First-principles data

We ran PBEsol on orthorhombic ZnGeN2 and found that its energy relative to the P21/c phase is -78.39 meV atom⁻¹.
We ran PW91 on InAlSb2 (R3m) (+1.5% biaxial strain in the (0001) plane) and found that its calculated E_gap is 0.17 eV.
When ordered BaZr0.5Ti0.5O3 (Fm-3m) (+1% uniaxial strain along [001]) is calculated with PW91 (remark: doubtful: it includes the strain energy of another functional's geometry), the elastic strain energy is -1.385 meV atom⁻¹.
We ran PBE on molybdenum carbide (MoC) (P63/mmc) (remark: doubtful: it includes the strain energy of another functional's geometry) and found that its formation enthalpy is 0.00 eV atom⁻¹. When MoC (phase not stated) is measured, the formation enthalpy is -28.5 kJ/mol (298.15 K).
When aluminum vanadium oxide (Al2VO5) (I41/amd) is calculated with PBE+U, the unit cell dimension a is 5.367 Å and the lattice parameter c is 12.79 Å.
When strontium cobalt platinum oxide (Sr3CoPtO6) (Cc) is calculated with r2SCAN, the highest spin moment of any atom is 2.650 Bohr magnetons.
We ran PET-OMat-S (machine-learned potential) on magnesium zirconium silicide (MgZr11Si8) (P4/m) (remark: without LO-TO splitting) and found that its highest Γ-point phonon frequency is 399 cm-1.
We ran PBE on LaNdO3 (P3m1) (+1% biaxial strain in the (0001) plane) and found that its unit cell dimension a is 3.911 Å, its lattice parameter c is 6.085 Å, its theoretical density is 6.821 g/cm³, its mean nearest-neighbor separation is 2.406 Å, its minimum first-shell coordination distance d_min of O is 2.325 Å and its longest O–neighbour distance in the first coordination sphere is 2.762 Å.